Simulation summary

[r²SCAN+U shifted to the HSE06 gap] Li4Ni3Fe(PO4)4 (Pm): refractive index in the long-wavelength limit = 1.73, ε_∞ = 2.98, optical constant n at 589 nm = 1.75, static electronic birefringence = 0.020, birefringence value (Δn) at λ = 589 nm = 0.020, Abbe number = 52